Simulation summary

| Compound | System | Method | Remark | net Co loading per cycle at T = 300 °C [atoms/nm²] | net Si loading per cycle at T = 300 °C [atoms/nm²] |
|---|---|---|---|---|---|
| thermal ALD of CoSi on the cobalt/silicon-terminated (100) face of CoSi with (TMEDA)CoCl2 in the first half-cycle and SiH4 in the second | doses: 10 Pa for 2 s then 100 Pa for 10 s, with 5 s purges, tmeda: tetramethylethylenediamine | a mean-field microkinetic model on optB88-vdW//rev-vdW-DF2 (worse than guessing on published processes) | this model missed its lab check; growth from the precursor alone may be false; the precursor already loosens a ligand as it lands; the model has no sink for the precursor's carbon, so any that stays limits growth; some by-products' volatility is assumed; self-limited growth, off the film's composition, with solid C favoured; the amount may depend on the film's assumed reach | 20 | 41 |